Q: What does r2SCAN give for orthorhombic TaMnNiPt (Pmmm)?
A: The single-crystal elastic constant C44 is 140 GPa, the single-crystal elastic constant C55 is 149 GPa and the single-crystal elastic constant C66 is 158 GPa.

Task: estimate the r2SCAN result for orthorhombic Sc₂AgZn (Pmma).
Answer: single-crystal elastic constant C44 56.2 GPa, single-crystal elastic constant C55 27.3 GPa and single-crystal elastic constant C66 59.8 GPa